Simulation summary

compound  space group  case  theory  remark  result
gas-phase reaction Al(CH3)Cl2 → AlCl + CH3Cl  -  -  RPBE//PBE0-D3(BJ)  the same calculation in ωB97M-V missed its lab check on main-group barriers  ΔH‡_298 (single step) 382.3 kJ mol⁻¹
m-HfO₂  -  Ta interstitial defect (Taᵢ), charge 0, spin 1/2, about C1 symmetry, nucleus: Hf with 7 O at 2.03 to 2.26 Å, 5.19 Å from the atom with the most spin  r2SCAN on HSE06 geometries  -  atomic spin population (Voronoi partitioning) 0.007 electrons
1L WSe₂ covered by amorphous Al₂O₃  -  mean line of the regular Se atoms inside the monolayer WSe2 in a stack  PBEsol on HSE06+D3(BJ) geometries  one small model of the interface  std. dev. over atoms of the initial-state Se 3d BE shift 0.05 eV
amorphous In-Ga-Zn oxide (In:Ga:Zn = 1:1:4)  -  Zn atom (neighbours O at 1.89, 2.01 and 2.46 Å; nearest metal Zn at 2.87 Å; 1.51 Å from the defect) with the most spin in its sphere at an O vacancy holding one H (charge 0; as H on metal; the missing O was bonded to 4 Zn; nearest metals Zn at 1.5 Å, Zn at 2.3 Å, Zn at 2.9 Å, Zn at 3.1 Å and Zn at 3.2 Å)  DFT (r2SCAN)  not checked against measurements; a learned potential made the glass; it may ionize in a larger cell; the isotropic part lacks core polarization; this form is never the stable one in HSE06  ⁶⁷Zn isotropic hf coupling 564 MHz; principal ⁶⁷Zn hyperfine coupling constant of smallest magnitude 554 MHz; intermediate-magnitude principal value of the ⁶⁷Zn hyperfine tensor 556 MHz; principal value of A(⁶⁷Zn) with the largest magnitude 582 MHz
reaction Al(dmap)* → Al* + dmap* on Ni(111)  -  dmap: 1-dimethylamino-2-propoxide  optB88-vdW//rev-vdW-DF2  this method puts whole depositions too far uphill  reaction energy at infinite separation of the adsorbed species 1.18 eV
transition state of the gas-phase reaction NH3 + Si(OH)3(Si(OH)3) → SiH(OH)3 + Si(OH)3(NH2)  -  singlet path, step 1 of 2; second reactant: a molecular model of an oxygen vacancy, which is an Si-Si bond; surface modeled: silica  ωB97X-D3(BJ)  another of the model's groups binds in the highest saddle, which may lie too low  hydrogen–nitrogen distance for the bond that the reaction cleaves 1.05 angstrom; H-N Mayer bond order (bond broken by the reaction) 0.89; bond length d_Si–Si of the cleaving bond 3.03 angstrom; Mayer bond order of the breaking Si–Si bond 0.43; distance between the H and Si atoms that become bonded in the reaction 2.57 angstrom; Mayer bond order of the H–Si bond formed in the reaction 0.00
nickel atom replacing selenium in a free-standing 2H-MoSe₂ monolayer  -  -  r2SCAN+rVV10+SOC  such values missed their lab check  (+1/0) thermodynamic transition level above the valence band edge -0.29 eV; (+1/0) thermodynamic transition level below the conduction band edge 1.76 eV; position of the +1/0 defect transition level relative to E_vac -5.77 eV; (0/-1) thermodynamic transition level above the valence band edge 1.36 eV; (0/-1) thermodynamic transition level below the conduction band edge 0.10 eV; position of the 0/-1 defect transition level relative to E_vac -4.12 eV
cubic W  Im3̄m, cubic  under [100] uniaxial tensile stress  DFT (r2SCAN)  -  true axial stress σt under 15% tensile strain 32.5 GPa; true axial stress σt under 17.5% tensile strain 32.2 GPa; true axial stress σt under 20% tensile strain 29.7 GPa